| crystal | symmetry | system | functional | remark | result |
|---|---|---|---|---|---|
| WRh₃ | No. 221 | - | vdW-DF3-opt2 | - | near-Fermi-level density of states (DOS, window half-width ≈ 0.2 eV) 0.764 states/eV per atom; mean magnitude of the group velocity on the Fermi surface 3.796 10⁵ m/s |
| Zr₅RuCo₄ | No. 123 | (101) face, 9.3 Å film | DFT-r2SCAN | - | near-Fermi-level density of states (DOS, window half-width ≈ 0.2 eV) 0.613 states/eV per atom; spin polarisation near the Fermi level 24.06 %; highest spin magnetic moment among all atomic sites 1.525 μB |
| Mg3WRh4 | I4/mmm | - | DFT-PBEsol | - | near-Fermi-level density of states (DOS, window half-width ≈ 0.2 eV) 0.313 states/eV per atom; Hill shear modulus 84.28 GPa; polycrystalline Young's modulus (Hill) 215.8 GPa; C11 301.3 GPa; C12 93.70 GPa; C13 116.2 GPa |
| Fe2Pt3Ni | P4/mmm | (110) surface, 5.7 Å film | HSEsol | doubtful: the run may have ended in a false, metastable or unconverged electronic or spin state | near-Fermi-level density of states (DOS, window half-width ≈ 0.2 eV) 0.248 states/eV per atom; spin polarisation near the Fermi level -17.88 %; highest spin magnetic moment among all atomic sites 3.572 μB |
| orthorhombic CV₂ | - | (001) face, 10.0 Å film | DFT-r2SCAN | - | near-Fermi-level density of states (DOS, window half-width ≈ 0.2 eV) 0.448 states/eV per atom |
| TiV₂WN₂ | No. 44 | - | rev-vdW-DF2 | - | near-Fermi-level density of states (DOS, window half-width ≈ 0.2 eV) 0.801 states/eV per atom |
| corundum-type V2O3 | R-3c | (11-20) surface, 4.8 Å film | DFT-PBEsol | - | near-Fermi-level density of states (DOS, window half-width ≈ 0.2 eV) 0.554 states/eV per atom; spin polarisation near the Fermi level 56.69 %; highest spin magnetic moment among all atomic sites 0.991 μB |
| Mg₄Rh₂Ag₃ | No. 164 | (0001) face, 8.4 Å film | DFT-PBEsol | - | near-Fermi-level density of states (DOS, window half-width ≈ 0.2 eV) 0.372 states/eV per atom |
| RhCo | No. 12 | (001) face, 4.3 Å film | DFT-r2SCAN | - | near-Fermi-level density of states (DOS, window half-width ≈ 0.2 eV) 1.015 states/eV per atom; spin polarisation near the Fermi level -67.39 %; highest spin magnetic moment among all atomic sites 2.161 μB |
| UNi₂In | No. 225 | - | LDA+SOC | - | near-Fermi-level density of states (DOS, window half-width ≈ 0.2 eV) 1.455 states/eV per atom |
| CoPt₃ | No. 166 | (11-20) face, 6.8 Å film | optB88-vdW | - | near-Fermi-level density of states (DOS, window half-width ≈ 0.2 eV) 1.305 states/eV per atom; spin polarisation near the Fermi level -18.36 %; highest spin magnetic moment among all atomic sites 2.082 μB |
| GdCuGe | No. 194 | (11-20) face, 4.2 Å film | PBEsol+SOC | doubtful | near-Fermi-level density of states (DOS, window half-width ≈ 0.2 eV) 0.347 states/eV per atom |
| Ti₂Rh₃Cu | - | (10-10) slab, about 7 Å thick ({211} on the underlying cubic axes), with Mn for the outermost Cu | BEEF-vdW | - | near-Fermi-level density of states (DOS, window half-width ≈ 0.2 eV) 0.857 states/eV per atom; spin polarisation near the Fermi level -10.19 %; highest spin magnetic moment among all atomic sites 3.967 μB |
| HfIrCuAl | No. 216 | - | vdW-DF-cx | - | near-Fermi-level density of states (DOS, window half-width ≈ 0.2 eV) 0.596 states/eV per atom; mean magnitude of the group velocity on the Fermi surface 4.197 10⁵ m/s |
| BaIrIn₂ | No. 63 | (110) face, 4.1 Å film | DFT-HSE06 | - | near-Fermi-level density of states (DOS, window half-width ≈ 0.2 eV) 0.378 states/eV per atom |
| Pd₅Ag₄Zn | No. 123 | (110) face, 8.0 Å film | rev-vdW-DF2 | doubtful | near-Fermi-level density of states (DOS, window half-width ≈ 0.2 eV) 0.402 states/eV per atom |